First-principles data

We ran r²SCAN on the (110) surface plane of nickel silver silicide Ni2AgSi (P4/mmm) (thickness t = 9.7 Å) and found that its mean distance to the nearest neighbour is 2.399 Å, its distance between the film's outermost nuclei is 7.932 Å and its shortest distance between two atoms is 2.239 Å.